[r2SCAN] substitutional Mo on the Ti site at the coherent C54 TiSi2(001)/O-terminated α-quartz SiO2(0001) interface, one solute atom per 0.59 nm², matched at 1:1 surface cells, rotated by 0.1°, SiO2 strained by -2.9% and -3.4%, with a the shortest axis and c the longest (remark: not checked against measurements; an idealized interface, with no sites tried inside the SiO2; the host has moments that may be an artifact; the conductor would break within itself first; the fracture surfaces are metastable; the bare oxygen-rich face may have a lower form): free surface segregation energy, bulk TiSi2 substitutional site → TiSi2 fracture surface (negative when surface-bound) = 0.00 eV